{"formula": "rhombohedral Pr2Ir3Al", "sg": "R-3m, no. 166", "xc": "r²SCAN", "volume per atom [Å3/atom]": 19.0}
{"formula": "monoclinic Ga3SiCN3", "sg": "Pm, no. 6", "xc": "r2SCANh", "volume per atom [Å3/atom]": 10.9}
{"formula": "tetragonal Hg4MnGa2Te8", "sg": "I-4m2, no. 119", "xc": "r2SCAN+rVV10", "volume per atom [Å3/atom]": 32.6}
{"formula": "hexagonal LaMg2ZnP3", "sg": "P6_3/mmc, no. 194", "xc": "HSE", "volume per atom [Å3/atom]": 22.7}